Computed values

vdW-DF gives rhombohedral MgCN2 (R-3m, #166) an energy of formation of -0.87 eV/atom. As measured, MgCN2 (R-3m) has a formation enthalpy of -61 kcal/mol (298 K).
MACE-MPA-0 (machine-learned potential) predicts that monoclinic Ge5S2SeTe2 (C2/m, #12) has an energy of formation of -0.14 eV/atom.
DFT (r2SCAN) predicts that tetragonal Al2GaZnCd (I4mm, #107) has an energy of formation of 0.08 eV/atom.
DFT (r2SCAN) predicts that TiNiCu (I4mm) has an energy of formation of -0.31 eV/atom.
vdW-DF3-opt2 predicts that tetragonal Ti3TaGe2 (I4mm, #107) has an energy of formation of -0.54 eV/atom.
MACE-MPA-0 (machine-learned potential) gives tetragonal NiPd2CoFe2 (P4mm, #99) an energy of formation of 0.02 eV/atom.
hybrid DFT (HSE06) predicts that rhombohedral Zn3Cd2S3Se2 (R3m, #160) (remark: doubtful: it includes the strain energy of another functional's geometry) has an energy of formation of -0.79 eV/atom.
DFT (r2SCAN) predicts that cubic VCsAs2 (Fd-3m, #227) has an energy of formation of -0.42 eV/atom.
DFT-PBEsol predicts that Hf3NbC2N2 (P-6m2) has an energy of formation of -1.18 eV/atom.
MACE-MPA-0 (machine-learned potential) gives cubic ScY3O (Pm-3m, #221) an energy of formation of -1.19 eV/atom.
DFT-PBEsol predicts that scheelite-type ZrSiO4 has an energy of formation of -3.17 eV/atom. Experiment gives ZrSiO4 (zircon, I41/amd) a formation enthalpy of -2034.2 kJ/mol (298.15 K).
DFT (LDA) gives orthorhombic Ag2Sc2Ba2S4TeSe (Amm2, #38) (remark: doubtful: it includes the strain energy of another functional's geometry) an energy of formation of -1.48 eV/atom.
DFT (r2SCAN) predicts that MgB2GeO6 (R-3) has an energy of formation of -2.48 eV/atom.
hybrid DFT (HSE06) predicts that cubic Ag5Y (F-43m, #216) has an energy of formation of -0.17 eV/atom.
DFT-PBEsol predicts that MgGaPd2 (Fm-3m) has an energy of formation of -0.71 eV/atom.
SevenNet-l3i5 (machine-learned potential) predicts that L12 Pt3In (Pm-3m) has an energy of formation of -0.38 eV/atom.